Computed values

BaCaMn2Bi4 (P4mm, no. 99), ε_biax = +2% in the (100) plane, all other strains zero by GGA-PBEsol (remark: not the ground state; doubtful) -> electronic density of states near the Fermi level (within about 0.2 eV) 0.690 states/eV per atom
ZrVSi2 (Pmc21, no. 26) by PBE+rVV10L -> electronic density of states near the Fermi level (within about 0.2 eV) 0.641 states/eV per atom